Calculated properties

[DFT-r2SCAN] Sc2TaRh5B2 (P4/mbm): electrons per atom (filled shells, B 2p) = 2.5, band centre from the Fermi level (filled shells, B 2p) = -4.63 eV
[r²SCAN+rVV10] Fr2TlInBr6 (Fm-3m): electrons per atom (filled shells, Tl 6s) = 1.9, band centre from the valence band top (filled shells, Tl 6s) = -3.64 eV, electrons per atom (filled shells, Tl 6p) = 1.0, electrons per atom (filled shells, In 5s) = 0.9, band centre from the valence band top (filled shells, In 5s) = -6.40 eV, electrons per atom (filled shells, In 5p) = 1.5
[DFT-r2SCAN] Zr2Pd4In3 (P-3m1): electrons per atom (filled shells, In 5p) = 2.3, band centre from the Fermi level (filled shells, In 5p) = -3.28 eV
[DFT-r2SCAN] EuGe(PO4)2 (C2/m): electrons per atom (filled shells, Ge 4p) = 0.6, band centre from the valence band top (filled shells, Ge 4p) = -10.21 eV, electrons per atom (filled shells, P 3p) = 0.9, band centre from the valence band top (filled shells, P 3p) = -9.60 eV, electrons per atom (filled shells, O 2p) = 4.6, band centre from the valence band top (filled shells, O 2p) = -7.22 eV
[DFT-r2SCAN] MgNiIrZn (F-43m): electrons per atom (filled shells, Ni 3d) = 9.0, band centre from the Fermi level (filled shells, Ni 3d) = -1.42 eV, electrons per atom (filled shells, Ir 5d) = 8.7, band centre from the Fermi level (filled shells, Ir 5d) = -2.28 eV, electrons per atom (filled shells, Zn 3d) = 10, band centre from the Fermi level (filled shells, Zn 3d) = -6.87 eV
[DFT-r2SCAN] La2MgNi3Ga4 (P-4m2): electrons per atom (filled shells, La 5d) = 2.2, band centre from the Fermi level (filled shells, La 5d) = -2.31 eV, electrons per atom (filled shells, La 4f) = 0.2, band centre from the Fermi level (filled shells, La 4f) = -1.46 eV, electrons per atom (filled shells, Ni 3d) = 8.9, band centre from the Fermi level (filled shells, Ni 3d) = -1.65 eV
[DFT-r2SCAN] La2IrGa10 (I4/mmm): electrons per atom (filled shells, La 5d) = 2.1, band centre from the Fermi level (filled shells, La 5d) = -2.69 eV, electrons per atom (filled shells, La 4f) = 0.2, band centre from the Fermi level (filled shells, La 4f) = -1.33 eV, electrons per atom (filled shells, Ir 5d) = 8.1, band centre from the Fermi level (filled shells, Ir 5d) = -2.84 eV
[DFT-r2SCAN] Ba2Au17 (R-3m): electrons per atom (filled shells, Ba 5p) = 6.0, band centre from the Fermi level (filled shells, Ba 5p) = -13.62 eV, electrons per atom (filled shells, Au 5d) = 9.8, band centre from the Fermi level (filled shells, Au 5d) = -4.34 eV